1. CdHg$_{2}$STe$_{2}$ (space group Imm2, No. 44): DFT (PBEsol) G$_{VRH}$ 14.11 GPa, Hill Young's modulus E$_{H}$ 38.45 GPa, Hill-averaged Poisson ratio 0.363, isotropic aggregate V$_{P}$ 3.030 km/s, isotropic aggregate V$_{S}$ 1.406 km/s, Debye temperature Θ$_{D}$ from the average sound velocity 150.0 K
2. K2In2I5Br (space group P1): PET-OMAD-S+D3(BJ) (machine-learned potential) G$_{VRH}$ 4.36 GPa, Hill Young's modulus E$_{H}$ 12.05 GPa, maximum zone-centre vibrational frequency of the computational cell 143.8 cm^-1, enthalpy of mixing ΔH$_{mix}$ from the R3 end members KInI$_{3}$ and KInBr$_{3}$ 2.731 meV/atom, Hill-averaged Poisson ratio 0.381, isotropic aggregate V$_{P}$ 2.263 km/s
3. europium hydride chloride (space group P4/nmm, No. 129): PET-OMat-S (machine-learned potential) G$_{VRH}$ 25.14 GPa, Hill Young's modulus E$_{H}$ 61.78 GPa, elastic constant C$_{11}$ 75.17 GPa, elastic constant C$_{12}$ 21.47 GPa, elastic constant C$_{13}$ 24.66 GPa, elastic constant C$_{33}$ 52.92 GPa
4. ordered Hf$_{0.25}$Zr$_{0.75}$Si$_{2}$ (space group Cm, No. 8): PET-OMAD-S (machine-learned potential) G$_{VRH}$ 93.09 GPa, Hill Young's modulus E$_{H}$ 224.7 GPa, maximum zone-centre vibrational frequency of the computational cell 436.9 cm^-1, enthalpy of mixing ΔH$_{mix}$ from the Cmcm end members HfSi$_{2}$ and ZrSi$_{2}$ 0.075 meV/atom, Hill-averaged Poisson ratio 0.207, isotropic aggregate V$_{P}$ 6.602 km/s